β-Si$_{3}$N$_{4}$(0001) (NH$_{2}$: 6.0 nm⁻², NH: 6.0 nm⁻²), band of the scissor of NH2 bonded to Si (4 modes per cell) at the reacting site before the step N-H* + Hf(MeCp)2Me(OMe) → N-Hf(MeCp)2(OMe)* + CH4, 1.5 nm² surface cell / rev-vdW-DF2 (remark: such values missed their lab check in r2SCAN+rVV10) / harmonic wavenumber (intensity-weighted mean) 1480 cm-1
amorphous In-Ga-Zn oxide (In:Ga:Zn = 1:2:1), O atom (bonded to 1 In, 1 Ga and 2 Zn at 1.88 to 2.39 Å), defect-free, quenched sample 2 / r2SCAN with semicore states (remark: such values missed their lab check; a learned potential made the glass; the sign means little, as η is near 1) / quadrupole coupling C_Q of ¹⁷O 2.16 MHz